Computed values

We ran DD-PBE0 on HSE06 geometries on substitutional Sc on the Si site paired with substitutional Mg on the Si site in 4H-SiC (4H polytype, charge -1, spin 1, on the hexagonal site of Si and the quasi-cubic site of Si, about C1 symmetry, nucleus: C with 2 Si at 1.80 to 1.81 Å, 1 Mg at 2.09 Å and 1 Sc at 2.10 Å, with the most spin) (remark: the ground state is unsure) and found that its A_iso(¹³C) is 20.4 MHz, its ¹³C anisotropic hyperfine parameter b (A∥ = a + 2b) is 25.7 MHz and its Voronoi spin population of the atom is 0.561 electrons. When the nitrogen-vacancy (NV) center in diamond (C) (charge 0, spin 1/2, about Cs symmetry, nucleus: C with 4 C at 1.53 to 1.55 Å, 4.41 Å from the atom with the most spin) is calculated with HSE06 (remark: may be spin-contaminated), the A_iso(¹³C) is -26.6 MHz, the ¹³C anisotropic hyperfine parameter b (A∥ = a + 2b) is -4.07 MHz, the Voronoi spin population of the atom is -0.033 electrons, the s-orbital spin population in the atom's PAW sphere is -0.004 electrons and the net p-electron spin within the atom's projector augmented-wave sphere is -0.021 electrons.